Simulation summary

At the HSE06 level, P on Si's site next to a vacancy of N in β-Si3N4 (P63/m) (on the N site with 3 Si neighbours at a mean 1.74 Å, net spin 0 μB at charge -2 and 1 μB at charge -3) (remark: it has rearranged away from the named sites; such values missed their lab check) shows a relaxation energy (charge -2, from the geometry of charge -3) of 1.39 eV, a Huang Rhys factor (charge -2, from the geometry of charge -3) of 27, an effective phonon energy (charge -2, along the -2/-3 configuration coordinate) of 47 meV, a relaxation energy (charge -3, from the geometry of charge -2) of 1.52 eV, a Huang Rhys factor (charge -3, from the geometry of charge -2) of 54 and an effective phonon energy (charge -3, along the -2/-3 configuration coordinate) of 25 meV.
According to rev-vdW-DF2, the reaction HfHNF* → HfNF* + H* on Hf/N-terminated HfN(100) (remark: this method missed its lab check) has an activation barrier from the adsorbed reactant of 1.04 eV.
According to LAK on r²SCAN geometries, an O atom (of a hydroxyl; neighbours Ga at 1.98 Å (which has 4 O), Zn at 2.05 Å (4 O), In at 2.23 Å (6 O); H at 1.023 Å; 1.02 Å from the defect) at interstitial H (charge +1; as a hydroxyl; nearest metals Zn at 2.4 Å, Ga at 2.5 Å, In at 2.6 Å, In at 2.8 Å and In at 2.9 Å) in amorphous In-Ga-Zn-O (In:Ga:Zn = 4:1:1) (remark: such values missed their lab check; a learned potential made the glass) has a quadrupole coupling C_Q of ¹⁷O of -3.28 MHz and a field-gradient asymmetry η of 0.42.
According to r2SCAN, W occupying an Al site at the coincidence-site-lattice Σ5 (310)[001] symmetric tilt boundary in θ-CuAl$_2$ (Al substitutional site, 2.2 Å off the boundary plane, 1 solute/0.91 nm²) (remark: not checked against measurements) has a segregation energy from a substitutional site in bulk CuAl2 (negative if bound) of -0.01 eV.
According to HSE06 ΔSCF on r²SCAN+rVV10 geometries, an N atom (in a molecule with no bond to the surface; bonded to H and 2 Si) of intact adsorbed SiMe3(NHSiMe3) on bare MgO(100) surface (θ = 0.71 nm⁻²) (remark: its lab check passed, but had no case like this) has a core-level N 1s binding energy (from the vacuum level of the adsorbate-free surface, calibrated to one measured line) of 402.70 eV.
At the r²SCAN + transition-state theory level, interstitial H in amorphous In-Ga oxide (In:Ga = 2:1) (mean over samples) (remark: a learned potential made the glass; the activation energy is too high, to judge by measurements) shows a log10 of the defect's diffusivity in cm²/s (charge +1, at 100 °C) of -18.5 and a log10 of the defect's diffusivity in cm²/s (charge +1, at 200 °C) of -14.9.
According to HSE06 on r²SCAN geometries, the recoil ejection of Sr from the surface of bare tetragonal SrTiO3(001), SrO-ended (Sr recoil perpendicular to and away from the surface, site 0.19 Å below the outermost atom, 8 Sr–O surface bonds, cell area 1.21 nm², 0 K) (remark: not checked against measurements) has a frozen-atom removal energy (to take neutral Sr far away with every atom frozen) of 11.20 eV.
According to r²SCAN+rVV10, the ligand transfer F* + AlCl(CH3)2 → CH3* + AlFCl(CH3), which hands CH3 to the added Zn atom (originally bonded to 5 F) on ZnF2(110) with one added ZnF2 unit (1.65 nm² cell) has a C-Zn distance at the transition state (a bond that the reaction forms) of 1.96 Å, a Al-F distance at the transition state (a bond that the reaction forms) of 1.72 Å, a Al-C distance at the transition state (a bond that the reaction breaks) of 2.52 Å, a F-Zn distance at the transition state (a bond that the reaction breaks, shortest of 3) of 2.16 Å, a F-Zn distance at the transition state (a bond that the reaction breaks, longest of 3) of 2.72 Å and a lower bound on the transition state's imaginary frequency of 178 cm-1.
At the r2SCAN level, V on Ni's site in Ni2Al3 (P-3m1) (rich limits set by the pure elements or spontaneous vacancies, ignoring other compounds) (remark: not checked against measurements) shows a solution energy (Ni-rich, V from bulk V) of 2.69 eV and a solution energy (Al-rich, V from bulk V) of 1.09 eV.
According to HSE06 (relaxed in HSE06), oxygen vacancy, low-density amorphous InGaZnO$_4$, 5.24 g/cc (remark: a learned potential made the glass; not checked against measurements; the RPA puts such levels lower in energy) has a standard deviation over sites of the transition level (+2/0) of 0.40 eV and a standard deviation over sites of the transition level (+2/0, after any downhill hop at each charge) of 0.24 eV.
At the one-shot HSE06 on r²SCAN+rVV10 orbitals and geometries level, the 6-cation-layer rutile (P42/mnm) TiO$_2$(110) slab in vacuum (2×1 surface cell, unpassivated, 2 N substituting O plus 1 O vacancy per 38 Å² cell, dopants in the outermost cation layer) (remark: not checked against measurements) shows a solution energy (taking up NH3 and giving off H2O) of 2.279 eV per N.
According to rev-vdW-DF2, SiH$_2$I$_2$* ⟶ SiHI$_2$* + H* on a 8.8 nm⁻² Cl-precovered, Si-terminated RhSi(011) surface (MnP type, b < a < c) (lateral cell area: 1.58 nm²) (remark: this method missed its lab check on clean surfaces' barriers; no saddle, and the path may rise further) has an energy of the proposed path's top above the adsorbed reactant of 0.51 eV and an energy of the proposed path's top above the separately adsorbed products of 1.42 eV.
At the r2SCAN level, a Mn dopant on a Si site in cubic Ni$_3$Si (trinickel silicide) (Pm-3m) shows a Bader charge of Mn of 0.72 e, a magnetic moment of Mn of 3.61 μB, a relaxation volume of 3.6 Å³ and a shortest Mn-Ni distance of 2.49 Å.
According to TASK, a Si vacancy near the interface of nitrided SiO2 on Si0.75Ge0.25(110) strained to Si (z = 2.7 Å into Si$_{0.75}$Ge$_{0.25}$, with z = 0 at interface 1, site surrounded by 2 Ge and 2 Si nearest neighbours) (remark: one site in one model; one charge is only metastable; a nearby site is lower; a lower state of another sort isn't counted; includes a wider rearrangement of the stack; its rebonding leaves an atom further out short of a bond; not converged with the cell's size; the same calculation in HSE06 missed its lab check) has a transition level above valence band of Si0.75Ge0.25 (+2/+1) of -0.53 eV.
According to r²SCAN+rVV10, a gain peak (mostly the O-H stretch of hydrogen-bonded OH bonded to two Al; the lower in wavenumber of 2 such) in the infrared difference spectrum (after less before, reacting groups only, field normal to the surface, 20 cm-1 line width) of the step O-H* + SiCl4 → O-SiCl3* + HCl on hydroxylated α-Al2O3(0001), with 15.3 bridging OH per nm² (1.4 nm² cell) (remark: such values missed their lab check in r2SCAN+rVV10; the product may have lower forms) has a harmonic wavenumber of 3771 cm-1.
According to rev-vdW-DF2 with spin-orbit coupling, a bilayer of GaSe-type GaInS2 (S-In-Ga-S from the bottom) on GaSe-type GaInS2 (S-Ga-In-S from the bottom) in AbbA BccB stacking (registry given bottom first, anions in caps) (remark: not checked against measurements) has a mean electrostatic potential at the upper layer's atoms minus the lower's of -4.0 mV.
At the r²SCAN with HSE06 band edges level, the Au interstitial in alpha-gallia (R-3c) (dopant-favourable growth limit, μ_Au − μ_Au(elemental) = 0 eV) (remark: a lower state may be missing; not checked against measurements) shows a formation energy with Fermi level at valence band top (charge +1) of 4.64 eV and a formation energy with Fermi level at valence band top (charge -1) of 13.21 eV.
According to r2SCAN, near-interface N_Si–H complex in SiO$_2$/Si(001) model 2 (z = 0.8 Å into amorphous SiO$_2$, with z = 0 at interface 1) (remark: one site in one model; includes a wider rearrangement of the stack; its rebonding leaves an atom further out short of a bond; its depth differs with its charge; not checked against measurements) has a binding energy (positive if bound) relative to a free H atom (charge +1 before and after) of 2.19 eV, a binding energy (positive if bound) relative to a free H atom (Fermi level at the VBM of Si) of 3.50 eV and a binding energy (positive if bound) relative to a free H atom (Fermi level at mid-gap of Si) of 3.88 eV.
According to ωB97M-V//r²SCAN+rVV10, the ligand transfer F* + SiHCl(CH3)2 → H* + SiFCl(CH3)2, which hands H to a top In atom (originally bonded to 3 O and 3 F) on F-terminated bixbyite In$_2$O$_3$(111) (3.4 F nm⁻²) (A = 1.78 nm² per surface cell) (remark: not checked against measurements; the reagent may bind far more strongly at the surface's O) has an adsorption energy before reaction (negative if bound) of -0.53 eV.
According to TASK on r²SCAN geometries, α-Ga$_2$O$_3$ (R-3c) with H/(H+O) = 2.08% (1.3×10²¹ cm⁻³) (periodic charge-neutral doping, pristine r2SCAN lattice constants, SOC not included) (remark: the same calculation in HSE06 missed its lab check) has an optical effective mass (undoped host with as many electrons in rigid bands) of 0.447 m_e and a unscreened plasma energy (undoped host with as many electrons in rigid bands) of 2.00 eV.
At the HSE06 level, a Si atom (bonded to 2 O at 1.65 to 1.66 Å, 1 C at 2.07 Å and 1 Si at 2.46 Å; 1.4 Å from the defect's centre; 1.5 Å into the amorphous SiO2 from the interface at the C face (000-1) of 4H-SiC) at an O vacancy (charge 0; 2.3 Å into the amorphous SiO2 from the interface at the C face (000-1) of 4H-SiC) in a stack of 4H-SiC with a nitrided SiO$_2$ dielectric on its polar faces (remark: one small model of the interface) shows an intrinsic-atomic-orbital (IAO) charge of Si (ground state) of 1.15 e.
According to PBEsol, the band of the torsion of CH3 bonded to N (mixed with the skeletal bend at N bonded to two C and Hf; the 2nd highest in wavenumber of 3 such; one mode per cell) at the reacting site after the step SiMe2(NMe2)2 → SiMe2(NMe2)* + NMe2* on bare monoclinic HfO2(-111) (1.3 nm² cell) (remark: not checked against measurements; the product may have lower forms) has an infrared intensity (per cell, field normal to the surface) of 0.6 km/mol.
According to rev-vdW-DF2, NH$_2$NH adsorbed on Rh(111) precovered with 1.3 hfac per nm² (1.57 nm² cell, hfac: hexafluoroacetylacetonate) (remark: this method missed its lab check on clean surfaces) has a formation energy (against NH3(g) and H2(g)) of 0.12 eV.
At the HSE06 on r²SCAN geometries level, an O atom (bonded to 2 In and 2 Zn; 3.10 Å from the defect) at an O vacancy holding two H (charge 0; as two H on metals; the missing O was bonded to 3 In and 1 Zn; nearest metals In at 2.1 Å, In at 2.1 Å, Zn at 2.3 Å, In at 2.5 Å and Zn at 2.9 Å) in amorphous In-Ga-Zn-O (In:Ga:Zn = 3:1:1) (remark: such values missed their lab check; a learned potential made the glass) shows a quadrupole coupling C_Q of ¹⁷O of -2.53 MHz.
According to RPBE ΔSCF on r²SCAN+rVV10 geometries, a surface Si atom (bonded to 3 Co and Si, and to Si of the adsorbate; level with the adsorbate-free surface's top heavy atom) beside reacted SiI4 (split into I2Si (on Co and Si) and 2 × I (on Co and Si)) on adsorbate-free (111) surface of CoSi$_2$ with Si/Co/Si as its top three atomic layers (θ = 0.91 nm⁻²) (remark: its lab check passed, but had no case like this; other products may be lower) has a core-level Si 2p3/2 binding energy (from the Fermi level, calibrated to one measured line) of 99.20 eV and a core-level Si 2p3/2 binding-energy shift (relative to the substrate's own line) of -0.29 eV.
At the r2SCAN level, an O atom (bonded to 4 Zn; 3.94 Å from the defect) at interstitial H (charge +1; as a hydroxyl; nearest metals Zn at 2.4 Å, Zn at 2.4 Å, Zn at 2.5 Å, Zn at 2.6 Å and In at 2.8 Å) in amorphous In-Zn-O with In:Zn = 1:2 (remark: such values missed their lab check; a learned potential made the glass) shows a quadrupole coupling C_Q of ¹⁷O of -1.88 MHz and a field-gradient asymmetry η of 0.58.
At the HSE06 on r²SCAN+rVV10 geometries level, tetragonal (P42/nmc) Hf0.75Zr0.25O2 with Al on 6.25% of the cation sites and compensating vacancies on 1.56% of the O sites (stress-free, one quasi-random Hf23Zr7Al2O63 cell) (remark: not checked against measurements; the tetragonal cell is distorted, and is tetragonal only on average) shows a calculated band gap (counting any defect levels) of 5.79 eV.
At the r2SCAN level, vacancy-assisted Ga migration in tetragonal AlN$_2$Ti (I4$_1$/amd) (alloy with ordered site occupancy, diffusing atom at a N lattice site, forming a pair with a missing N atom) shows a Bader charge of Ga (at the transition state) of -0.98 e, a magnetic moment of Ga (at the transition state) of 0 μB, a relaxation volume (at the transition state) of 20.4 Å³, a shortest Ga-N distance (at the transition state) of 1.83 Å, a shortest Ga-Ti distance (at the transition state) of 2.26 Å and a shortest Ga-Al distance (at the transition state) of 2.29 Å.
At the binary-encounter-Bethe (BEB) theory on Hartree-Fock orbitals with an ωB97M-V threshold level, gaseous InBr3(py) (name: tribromo(pyridine)indium) (remark: not checked against measurements) shows a total electron-impact ionization cross section at 10 eV of 0.0849 Å² and a total electron-impact ionization cross section at 12 eV of 1.72 Å².
According to r²SCAN+rVV10//rev-vdW-DF2, Si-terminated IrSi(011) (axes b < a < c) precovered with 2.5 OH per nm² with adsorbed atomic O (lateral cell area: 1.57 nm²) (remark: the same calculation in rev-vdW-DF2 missed its lab check on clean surfaces) has a formation energy (against H2O(g) and H2(g)) of -0.06 eV and a change in adsorption energy from the clean surface (positive if weaker) of -0.21 eV.
At the r²SCAN molecular dynamics level, one impact of a neutral 25 eV He atom on initially clean Si(100)-p(2×2) buckled-dimer surface with F at a coverage of 13.5 × 10¹⁴ cm⁻² (normal-incidence trajectory, lateral offset 0.72 Å from F (1.0 Å above top) and 1.81 Å from Si (0.2 Å below top), T = 0 K) (remark: one trajectory, not a mean) shows a greatest depth of the He (below the host's highest atom, negative above it) of 1.20 Å, a closest approach of the projectile to any F atom of 0.96 Å, a closest approach of the projectile to any Si atom of 1.26 Å, a greatest recoil energy of any of the slab's Si atoms of 2.56 eV and a greatest recoil energy of any of the slab's F atoms of 7.00 eV.
According to r2SCAN, W_Ti-doped cubic SrTiO$_3$ (Pm-3m) at 6.25% Ti-site occupancy (1.0×10^21 cm^-3) (periodic charge-neutral doping, pristine r2SCAN lattice constants, SOC not included) (remark: not checked against measurements) has a band velocity relative to the undoped band's (corrected for the array's band folding, at the Fermi surface) of 1.02, a spectral weight kept by the unfolded band (at the Fermi surface) of 75 %, a share of the band on W (at the Fermi surface) of 8.5 % and a share of the band on the replaced atom before doping (at the Fermi surface) of 6.1 %.